DFT results

crystal; symmetry; system; functional; result
In7AlP8; F-43m; -; HSE; theoretical band gap including spin-orbit coupling 1.67 eV
ScHf5Si4 (scandium hafnium silicide); Amm2; spin-orbit: if heavy; Eliashberg theory (on r2SCAN's linear response, with PBEsol's spin-orbit correction); "r2SCAN superconducting transition temperature from isotropic Eliashberg theory including any spin-orbit correction 1.1 K; superconducting transition temperature from anisotropic Eliashberg theory in r2SCAN, including any correction for spin-orbit coupling 1.4 K; r2SCAN electron-phonon coupling constant λ including any spin-orbit correction 0.48; logarithmic moment ω_log of the Eliashberg spectral function at the r2SCAN level, after any spin-orbit correction 18.1 meV; electronic heat capacity coefficient calculated with r2SCAN, after any correction for spin-orbit interaction 27.38 mJ/(mol K²); intrinsic London penetration depth from r²SCAN, with any correction for spin-orbit coupling 76 nm"